Al7BN8 (#8), (0 2 1) slab, terminated by Al3BN4 over Al4N3, from the bulk band edges by HSE => EA 2.28 eV
Te2Se (#186), (11-20) slab, terminated by Te2Se over Te2Se, from the bulk band edges by r2SCAN+rVV10 => EA 4.64 eV
MoCrGa2O6 (#15), (1 1 0) slab, terminated by O over Cr, from the bulk band edges by HSE => EA 2.76 eV
SnVO(PO4) (P-1), (001) surface, ending in SnO over O, from the bulk band edges by HSE => EA 3.02 eV
IrInBa4O8 (#65), (0 4 1) slab, terminated by BaO over 2 O, from the bulk band edges by HSE => EA 2.37 eV
NiSi3P4 (#121), (0 0 1) slab, terminated by 2 P over 2 Si, from the bulk band edges by HSE => EA 4.47 eV
SrGe2O5 (#15), (1 1 0) slab, terminated by O over Sr, from the bulk band edges by HSE => EA 4.24 eV
SeO2 (#135), (1 1 0) slab, terminated by half a plane of O over Se, from the bulk band edges by HSE => EA 3.32 eV
Al2NiO4 (#91), (0 0 1) slab, terminated by half a plane of Al over NiAlO4, from the bulk band edges by r2SCAN+U => EA 2.01 eV
NaH4PO8S (#4), (0 0 1) slab, terminated by H over O, O and P, from the bulk band edges by HSE => EA 0.39 eV
C18H32MnN2O8P2 (#2), (1 1 1) slab, terminated by half a plane of H over H, from the bulk band edges by HSE => EA 2.74 eV
ZrAg2CaF8 (#82), (1 0 0) slab, terminated by F over F and 2 F, from the bulk band edges by r²SCAN => EA 3.46 eV